crystal & symmetry & system & functional & remark & result \\
\hline
rhombohedral SnH & #166 & - & CAM-B3LYP & doubtful & calculated smallest direct gap 2.710 eV \\
orthorhombic Li$_3$Lu$_2$ScPt$_3$Sn$_3$ & #44 & - & PBEsol & doubtful & hole mass (harmonic mean over directions) 0.282 m_e \\
rhombohedral AgSn$_2$Sb & #160 & - & rev-vdW-DF2 & - & density of states within about 0.2 eV of the Fermi level 0.496 states/eV per atom; mean Fermi velocity 8.329 10⁵ m/s \\
monoclinic Cd$_3$HgZn$_2$Te$_6$ & #8 & +3% biaxial strain in the (100) plane & r2SCAN & - & energy relative to the unstrained cell 8.074 meV/atom; mean in-plane stress, positive in tension 1.274 GPa \\
stannite copper manganese tin selenide & #121 & +1% biaxial strain in the (001) plane & PBEsol+DMFT & - & largest lasting moment of a d shell in the paramagnet 4.488 μB; largest instantaneous moment of a d shell 4.532 μB \\
cubic NbNi$_3$ & #223 & - & HSE06 & doubtful: the cell is unstable against strain in DFT & shear modulus (Hill average) 33.83 GPa; Young's modulus (Hill average) 96.61 GPa; elastic constant C11 413.8 GPa; elastic constant C12 127.8 GPa; elastic constant C44 4.68 GPa; Poisson's ratio (Hill average) 0.428 \\
monoclinic Mg$_2$ZnCdSe$_4$ & #8 & - & SOGGA & - & volume 25.5 Å³ per atom \\
tetragonal LaZnSn$_2$Si & #107 & - & r²SCAN-L & doubtful: it includes the strain energy of another functional's geometry & formation energy -0.24 eV per atom \\
SrPd2As2 & I4/mmm & - & PET-OMat-S (machine-learned potential) & - & lowest optical phonon at the zone centre (negative if imaginary) -32.90 cm⁻¹ \\
ScIrFeGa & F-43m & - & PBEsol & - & elastic Debye temperature 369.6 K \\
MgCd3S3Te & Pmn21 & on the lattice of MgHg3S3Te & DD-PBE0 & - & calculated smallest direct gap 2.530 eV \\
rhombohedral Mn$_2$Hg$_2$STe$_3$ & #160 & - & LDA & - & density of states within about 0.2 eV of the Fermi level 0.315 states/eV per atom; spin polarisation near the Fermi level -32.55 %; largest spin moment on one atom 4.213 μB \\
tetragonal silicon ditelluride (SiTe$_2$) & #122 & - & r2SCAN & - & volume 34.6 Å³ per atom \\
trigonal SnSeTe & #164 & on the lattice of TiSeTe & HSEsol & - & calculated band gap 0.00 eV \\
SrFeCoSi2 & I-4m2 & +2.25% biaxial strain in the (001) plane & r2SCAN & without LO-TO splitting & highest zone-center phonon frequency 397 cm⁻¹ \\
tetragonal Pd$_2$Ni$_4$ZnCd$_5$ & #139 & at 6 GPa & r2SCAN & - & density of states within about 0.4 eV of the Fermi level 0.375 states/eV per atom \\
tetragonal TiWRu$_4$Al$_2$ & #123 & - & PET-OMAD-S (machine-learned potential) & - & lowest optical phonon at the zone centre (negative if imaginary) 138.6 cm⁻¹ \\
monoclinic Ba$_2$CaSnSe$_3$S & #6 & - & r2SCAN & - & mean distance from Se to its 6 nearest neighbours 3.156 Å; mean distance from S to its 6 nearest neighbours 3.108 Å \\
triclinic Zn$_2$GeSiSbAs$_3$ & #1 & - & PBEsol & - & calculated band gap 0.30 eV \\
monoclinic Ge$_2$STe$_3$ & #8 & - & rVV10 & - & lowest optical phonon at the zone centre (negative if imaginary) 45.09 cm⁻¹ \\
orthorhombic Hf$_2$BC & #38 & - & r²SCAN+SOC & - & density of states within about 0.2 eV of the Fermi level 0.279 states/eV per atom; mean Fermi velocity 5.840 10⁵ m/s \\
trigonal HfTi$_2$ZrN$_4$ & #156 & - & MACE-MPA-0 (machine-learned potential) & - & formation energy -1.69 eV per atom \\
TaPSe & Immm & - & BEEF-vdW & - & volume 17.8 Å³ per atom \\
orthorhombic Ca$_2$Au$_3$Ga & #25 & - & PET-OMat-S (machine-learned potential) & - & volume 22.9 Å³ per atom \\
orthorhombic MgBeC$_4$ & #65 & - & rVV10 & - & volume 11.6 Å³ per atom \\
cubic Pt$_3$Mg & #221 & - & r2SCAN & - & lowest optical phonon at the zone centre (negative if imaginary) 117.2 cm⁻¹; electron-phonon coupling constant λ 0.519; electrons' mean free path at 300 K 6.318 nm \\
Cd3HgZn2TeSe5 & Cm & - & PBEsol+D3(BJ) & doubtful: it includes the strain energy of another functional's geometry & formation energy -0.40 eV per atom \\
rhombohedral Zr$_2$GaN & #160 & - & PBEsol & - & formation energy -1.26 eV per atom \\
tetragonal LiNi$_2$P$_2$ & #139 & +3% biaxial strain in the (001) plane & HSE06 & - & lowest optical phonon at the zone centre (negative if imaginary) 133.0 cm⁻¹ \\
trigonal Cd$_2$SeS & #156 & - & HSE06 & - & highest zone-centre vibration of the computed cell 268.3 cm⁻¹ \\
orthorhombic TiCuAl & #71 & - & HSE06 & - & density of states within about 0.2 eV of the Fermi level 0.629 states/eV per atom \\
trigonal LaInCN$_2$O$_2$ & #156 & - & PBEsol & doubtful: the cell is unstable against strain in DFT & elastic constant C11 113.1 GPa; elastic constant C12 132.8 GPa; elastic constant C13 89.72 GPa; elastic constant C33 199.5 GPa; elastic constant C44 14.18 GPa \\